DFT results

1. water-solvated [Ta(C₅HF₆O₂)(OH)₄] complex, octahedral, singlet, ligand bound by 2 carbonyl O; ligand, in any protonation state: hexafluoroacetylacetonate: B3LYP-D4/C-PCM with 12 explicit outer waters mean bond length from Ta to the ligand's carbonyl O 2.216 Å, mean Ta–OH bond distance 1.922 Å, total number of HBs donated to the outer solvating waters 4, H-bond count with outer waters (solute as acceptor) 3